Simulation summary

Calculations on Si on B's site next to a vacancy of N in h-BN in P63/mmc (at the measured lattice, charge -1, spin 1/2, about C2 symmetry, nucleus: B with 2 N at 1.43 to 1.48 Å and 1 Si at 1.96 Å, 1.96 Å from the atom with the most spin, mean of 2 alike) with r2SCAN on HSE06 geometries yield a ¹¹B quadrupolar coupling constant CQ of 3.69 MHz and a Voronoi spin population of the atom of 0.158 electrons.